Computed values

When Sn3Ge3N8 [Imm2] is calculated with SevenNet-l3i5+D3(BJ) (machine-learned potential), the elastic Debye temperature θ_D is 539.0 K. We ran PET-OMat-S (machine-learned potential) on Cl_S (site 1 of 4) in monoclinic TaSn3S8 [No. 10] (1 in every 16 substituted) (remark: doubtful: it includes the strain energy of another functional's geometry) and found that its substitution energy E_sub is -0.46 eV.